Calculated properties

With HSE12s, we obtain for MgHfPtZn (F-43m) (+1.5% biaxial strain in the (001) plane, other dimensions held) (remark: without LO-TO splitting) a highest zone-center phonon of 261 cm⁻¹.
Calculations on NiGaP (F-43m) with DFT-PBEsol (remark: without LO-TO splitting) yield a highest zone-center phonon of 230 cm⁻¹.
Calculations on orthorhombic FeCo (Amm2, No. 38) with DFT-r2SCAN (remark: doubtful: it relaxed to a cell whose proportions differ from the given one's by over 8%; without LO-TO splitting) yield a highest zone-center phonon of 306 cm⁻¹.
With DFT-PBEsol, we obtain for orthorhombic K3NbO4 (Imm2, No. 44) (fixed Tl3NbO4 cell) (remark: without LO-TO splitting) a highest zone-center phonon of 852 cm⁻¹.